formula & symmetry & functional & result \\
\hline
L12 TaRh$_3$ & Pm$\bar{3}$m, No. 221 & PBEsol & electron-phonon coupling constant λ 0.225; electrons' mean free path at 300 K 13.96 nm \\
ordered Cd$_{0.2}$Hg$_{0.8}$S & Imm2, No. 44 & HSE06 & calculated smallest direct gap 0.696 eV \\
ordered Zr$_{0.5}$Ti$_{0.5}$As & R$\bar{3}$m, No. 166 & PBEsol+DMFT & largest lasting moment of a d shell in the paramagnet 0.227 μB; largest instantaneous moment of a d shell 1.617 μB; mass enhancement of the quasiparticles 1.208 \\
CaGaH$_5$ & P2$_1$, No. 4 & r2SCAN+D3(BJ) & volume 10.3 Å³ per atom \\